DFT results

| Crystal | Symmetry | Theory | Remark | Formation energy [eV per atom] |
|---|---|---|---|---|
| Fe2Si7GeAs3P5 | P1, #1 | GGA-PBEsol | - | -0.3 |
| Cd2GeAs4 | Pnma, #62 | SCAN+rVV10 | doubtful: it includes the strain energy of another functional's geometry | -0.1 |
| LiCu2TaSe3S | Cm | GGA-PBEsol | - | -0.7 |
| RhScLaSi2 | I-4m2, #119 | HSE06 hybrid DFT | doubtful: it includes the strain energy of another functional's geometry | -1.0 |
| AlGaSb2 | C222, #21 | PET-OMat-S (machine-learned potential) | - | 0.1 |
| TaZrSi | I4/mmm, #139 | PET-OMat-S (machine-learned potential) | - | -0.7 |
| V5Ba5O14 | P-3m1, #164 | GGA-PBEsol | doubtful | -2.8 |
| Zn4BeS5 | R3m, #160 | GGA-PBEsol | - | -0.9 |
| NaH2I | P21/m, #11 | DFT-LDA | doubtful: it includes the strain energy of another functional's geometry | -0.8 |
| Pt6AlIn | Fm-3m | r²SCAN+D3(BJ) | - | -0.6 |
| Zr3HfSiC2 | Cmcm, #63 | PET-MAD-S 1.6 (machine-learned potential) | - | -0.9 |
| Au8Sc5Hf | Cmmm, #65 | r²SCAN+SOC | doubtful: it includes the strain energy of another functional's geometry | -0.7 |
| Cd5ZnB2P2O14 | P1, #1 | SevenNet-l3i5 (machine-learned potential) | - | -1.8 |
| Mg3Y2SiGe | P-1, #2 | GGA-PBEsol | - | -0.5 |
| Nb2Sr3O8 | R-3m, #166 | r2SCAN meta-GGA | - | -3.2 |
| GaCoRhHf | F-43m, #216 | MACE-MPA-0 (machine-learned potential) | - | -0.7 |